DFT results

HSE06-D3(BJ)//r²SCAN+rVV10 with a ωB97M-V cluster correction run on α-cristobalite SiO2(101) slab with 4.9 single Si–OH groups per square nanometer of surface, reaction O-AlMe(OH)* + H2O → O-Al(OH)2* + CH4 (co-reactant's ligand exchange; following O-H* + AlMe3 → O-AlMe2* + CH4 and then O-AlMe2* + H2O → O-AlMe(OH)* + CH4; the grafted Al is bonded to one O and one OH of the surface), 1.63 nm² cell (remark: not checked against measurements; includes a rearrangement of the surface) finished: E(pre-reaction complex) − E(surface) − E(gas-phase reactant) = -1.05 eV
HSE06-D3(BJ)//r²SCAN+rVV10 run on unpassivated Ge(111)-2×2 surface with germanium adatoms, reaction SbCl3(g) → SbCl2* + Cl* (dissociative adsorption; SbCl2 goes to the Ge rest atom and Cl to the Ge adatom) at an adatom and the nearest rest atom (bare Ge and bare Ge), 1.66 nm² cell (remark: not checked against measurements) finished: adsorption energy before reaction, E(adsorbed) − E(separated) = -1.05 eV, overall reaction energy, from the separated reactants to the product = -2.04 eV
RPBE//r²SCAN+rVV10 run on otherwise H-saturated Si(001)(2×1) containing rebonded SB steps, reaction C2H4(g) → C2H4* (addition to dangling bonds; one C atom bonds to each site) at the two atoms of the upper terrace's last dimer (bare Si and bare Si), 4.73 nm² cell (remark: not checked against measurements) finished: adsorption energy before reaction, E(adsorbed) − E(separated) = -0.04 eV, overall reaction energy, from the separated reactants to the product = -1.76 eV